First-principles data

Compound; Symmetry; Functional; Result
Mo2Pt4NiSi5; Pm; DFT (PBEsol); ΔHf -0.5 eV per atom
hcp metallic rhodium; -; TPSS; density of electronic states g(E) within roughly 0.2 eV on either side of the Fermi level 1.752 states/eV per atom